{"formula": "MgYPdCu", "sg": "F4̄3m, no. 216", "xc": "LDA", "remark": "without LO-TO splitting", "highest zone-center phonon frequency [cm-1]": 242}
{"formula": "zinc germanium phosphide (ZnGeP₂)", "sg": "P4̄m2, no. 115", "case": "biaxially strained by +2% in the (001) plane", "xc": "GGA-PBEsol", "energy relative to the unstrained cell [meV/atom]": 5.714, "mean in-plane stress, positive in tension [GPa]": 2.484}
{"formula": "Sc₈Zr₂LiZn", "sg": "I4/mmm, no. 139", "xc": "MS-PBEl", "density of states within about 0.4 eV of the Fermi level [states/eV per atom]": 1.267}
{"formula": "BiAuF6", "sg": "Fm-3m", "xc": "r²SCAN", "remark": "doubtful: a missing or small moment may come from starting with too little spin, or none", "lowest optical phonon at the zone centre (negative if imaginary) [cm⁻¹]": 34.78}
{"formula": "Cs₂Pt₃Se₄", "sg": "Fmmm, no. 69", "xc": "HSE", "calculated band gap [eV]": 2.22}
{"formula": "TiClI₃", "sg": "P6₃mc, no. 186", "case": "at 3 gigapascals", "xc": "r²SCAN+D3(BJ)", "remark": "without LO-TO splitting", "highest zone-center phonon frequency [cm-1]": 466}
{"formula": "BiScS3", "sg": "P21/m", "xc": "r²SCAN0", "calculated band gap [eV]": 3.07}
{"formula": "RbNaI2O6", "sg": "Pm", "xc": "LDA", "formation energy [eV/atom]": -0.91}
{"formula": "SrNiRuSi₂", "sg": "F222, no. 22", "xc": "PET-OMat-S (machine-learned potential)", "highest zone-centre vibration of the computed cell [cm⁻¹]": 408.2}
{"formula": "Zr3S3Se2Te", "sg": "Cm", "xc": "HSE06+D3(BJ)", "remark": "doubtful: it includes the strain energy of another functional's geometry", "formation energy [eV/atom]": -1.59}
{"formula": "Zr₆AuGa", "sg": "Pm3̄, no. 200", "xc": "rSCAN", "density of states within about 0.2 eV of the Fermi level [states/eV per atom]": 0.890}
{"formula": "BaSrCdSb2", "sg": "Cm", "xc": "HSE", "formation energy [eV/atom]": -1.01}
{"formula": "η-AuSn₄", "sg": "Ccce, no. 68", "case": "biaxially strained by -0.8% in the (001) plane", "xc": "GGA-PBEsol", "density of states within about 0.2 eV of the Fermi level [states/eV per atom]": 0.441, "energy relative to the unstrained cell [meV/atom]": 0.996, "mean in-plane stress, positive in tension [GPa]": -0.868}
{"formula": "Y₂PdSn", "sg": "Amm2, no. 38", "xc": "SCAN", "density of states within about 0.2 eV of the Fermi level [states/eV per atom]": 0.562, "mean Fermi velocity [10⁵ m/s]": 3.603}
{"formula": "ScPOTeSe₂", "sg": "P1, no. 1", "case": "in the unit cell of AlPOTeSe₂", "xc": "HSE", "calculated smallest direct gap [eV]": 1.815}
{"formula": "LiScSn2O6", "sg": "R3", "xc": "r²SCAN", "remark": "doubtful", "hole mass (harmonic mean over directions) [m_e]": 3.646}